tetragonal InCrSeF2 (P4/mmm, tetragonal) was studied in DFT-r2SCAN, where its mean local plus induced spin moment per Cr atom equals 3.76 μB.
Cs2KFeF6 (Fm-3m) was studied in r2SCAN+U, where its mean local plus induced spin moment per Fe atom equals 5 μB.
Within DFT-r2SCAN, LiRa2Fe2N3 (C2/c) is found to have a mean local plus induced spin moment per Fe atom of 3.03 μB.
Within r2SCAN+U, orthorhombic KMnF3 (Imma, orthorhombic) is found to have a mean local plus induced spin moment per Mn atom of 5 μB.
KReOBr4 (C2/m) was studied in DFT-r2SCAN, where its mean local plus induced spin moment per Re atom equals 1.95 μB.
trigonal FeSnSbO6 (P-31c, trigonal) was studied in r2SCAN+U, where its mean local plus induced spin moment per Fe atom equals 5 μB.
Within r2SCAN+U, monoclinic Mn2Sn3O8 (C2/m, monoclinic) is found to have a mean local plus induced spin moment per Mn atom of 5 μB.
La3Sc2Mg3 (Immm) was studied in DFT-r2SCAN, where its mean local plus induced spin moment per Sc atom equals 0.70 μB.
V6MnNi (P4/mmm) was studied in DFT-r2SCAN, where its mean local plus induced spin moment per Mn atom equals 1.53 μB.
Within r2SCAN+U, Nd2CuGe2O8 (Cm) is found to have a mean local plus induced spin moment per Cu atom of 1 μB.
Within r2SCAN+U+rVV10, rhombohedral CsBiCo2Br8 (R-3, rhombohedral) is found to have a mean local plus induced spin moment per Co atom of 3 μB.
Rb2CrCl4F2 (Fmmm) was studied in r2SCAN+U+rVV10, where its mean local plus induced spin moment per Cr atom equals 2 μB.